At the HSE06+D3 level, NiS4 in P2/m, no. 10 shows a net magnetization of 0.2 μB/atom.